First-principles data

La2Sn2O5 (P21/m) by r2SCAN+rVV10 → formation energy -2.7 eV/atom